monoclinic hafnium(IV) oxide (P21/c, #14), Re at the Hf position (Re_Hf), spin magnetic moments of 1 and 0 μB in charge states -4 and -5, respectively
functional: DFT-HSE06
remark: an unsure charge correction; such energies were too low in their lab check
Franck-Condon photoionization energy for electron release from charge -5: 1.42 eV

beta-trisilicon tetranitride, O at the N position (O_N), 3-fold Si-coordinated N site, mean distance 1.73 Å, total magnetic moment 0 μB for q = +1 and 1 μB for q = 0
functional: DFT-HSE06
remark: one charge is never the lowest (negative U); such energies were too low in their lab check
Franck-Condon photoionization energy for electron release from charge 0: 4.37 eV
vertical PL energy, valence band hole captured by the defect at q = 0: 1.40 eV